Calculated properties

According to PBEsol+SOC, Ga2Fe6N in P4/mmm (+2.4% biaxial strain parallel to (001)) has a DOS within ~0.2 eV of EF of 0.822 states/eV per atom, a highest spin moment of any atom of 2.174 Bohr magnetons and a maximum on-site orbital magnetic moment (absolute value) of 0.051 Bohr magnetons.
At the r²SCAN level, Ir4AgGa3 in P4/mmm (remark: doubtful) shows a DOS within ~0.2 eV of EF of 0.305 states/eV per atom.
At the r²SCAN level, Bi2HgSn2 in I4/mmm shows a DOS within ~0.2 eV of EF of 0.321 states/eV per atom.
At the OFR2 level, PdCrP in P-62m (ferromagnetic alignment) shows a DOS within ~0.2 eV of EF of 0.252 states/eV per atom, a spin polarization around the Fermi energy of 42.05 % and a highest spin moment of any atom of 3.253 Bohr magnetons.
According to PBEsol, Sn3Rh5 in Cmmm (-3.6% biaxial strain parallel to (001)) has a DOS within ~0.2 eV of EF of 0.637 states/eV per atom, a strain energy Es of 42.16 meV atom⁻¹ and a mean in-plane stress (negative in compression) of -12.57 GPa.
At the revTPSS level, ordered Hf1.5Zr0.5C in Pm shows a DOS within ~0.2 eV of EF of 0.544 states/eV per atom.
At the r²SCAN level, TaFe6Ga in P4/mmm shows a DOS within ~0.2 eV of EF of 0.420 states/eV per atom, a spin polarization around the Fermi energy of -53.05 % and a highest spin moment of any atom of 2.365 Bohr magnetons.
At the LDA (VWN) level, TaPd8 in I4/mmm shows a DOS within ~0.2 eV of EF of 0.812 states/eV per atom.
At the WC level, Hf3SbN in Pm-3m shows a DOS within ~0.2 eV of EF of 1.363 states/eV per atom.
At the LDA level, AlLu4Mg3 in P4/mmm ((001)-plane biaxial strain: +2.4%, cell clamped out of plane) shows a DOS within ~0.2 eV of EF of 0.887 states/eV per atom.
According to WC, Ag8Ni in I4/mmm (on the lattice of Pt8Ni) has a DOS within ~0.2 eV of EF of 0.310 states/eV per atom.
At the LAK level, BiPtTlO6 in P312 shows a DOS within ~0.2 eV of EF of 0.129 states/eV per atom.
At the BLYP+U+SOC level, AlNdSi2 in P-3m1 (+1.6% biaxial strain parallel to (0001)) shows a DOS within ~0.2 eV of EF of 0.322 states/eV per atom, a highest spin moment of any atom of 2.841 Bohr magnetons and a maximum on-site orbital magnetic moment (absolute value) of 1.196 Bohr magnetons.
At the SOGGA level, SbBN2 in P21/m (remark: doubtful) shows a DOS within ~0.2 eV of EF of 0.095 states/eV per atom.
At the TM level, SnCe in Cmcm (lattice parameters set to CeGa values) shows a DOS within ~0.2 eV of EF of 2.380 states/eV per atom, a ⟨vF⟩ of 0.959 10⁵ m/s, a spin polarization around the Fermi energy of 58.32 % and a highest spin moment of any atom of 0.553 Bohr magnetons.
According to r²SCAN, Co7V3 in C2/m ((100)-plane biaxial strain: +1%, cell clamped out of plane) has a DOS within ~0.2 eV of EF of 0.891 states/eV per atom, a strain energy Es of 4.060 meV atom⁻¹ and a mean in-plane stress (negative in compression) of 5.903 GPa.
According to BLYP, Pd5Cu3 in P4/mmm has a DOS within ~0.2 eV of EF of 0.975 states/eV per atom.
According to PBEsol, Fe4EuCaSi4 in Cmmm ((010)-plane biaxial strain: -3%, cell clamped out of plane) (remark: doubtful: the average over energy may be far from the value at the Fermi level itself, and can even change the other way) has a DOS within ~0.2 eV of EF of 1.222 states/eV per atom.
At the HSE06 level, Co4Ir3 in R3m (+2% strain along [1-100], no Poisson relaxation) shows a DOS within ~0.2 eV of EF of 0.420 states/eV per atom, a spin polarization around the Fermi energy of -17.44 % and a highest spin moment of any atom of 2.239 Bohr magnetons.
At the rev-vdW-DF2 level, Ba3C in Cmme shows a DOS within ~0.2 eV of EF of 1.262 states/eV per atom.
At the PBEsol level, Ta5Cr4 in I4/mmm (on the lattice of Ta5W4) shows a DOS within ~0.2 eV of EF of 1.097 states/eV per atom.
According to optB88-vdW, CoV7 in I4/mmm has a DOS within ~0.2 eV of EF of 0.926 states/eV per atom.
At the PBEsol level, hexagonal close-packed Al (ε_[0001] = +0.8%, uniaxial) shows a DOS within ~0.2 eV of EF of 0.426 states/eV per atom and a ⟨vF⟩ of 14.65 10⁵ m/s.
According to HSE06, Al3GaPt4La2 in P-4m2 has a DOS within ~0.2 eV of EF of 0.631 states/eV per atom, a C11 of 141.3 GPa, a C12 of 79.14 GPa, a C13 of 130.0 GPa, a C33 of 142.8 GPa and a C44 of 45.10 GPa.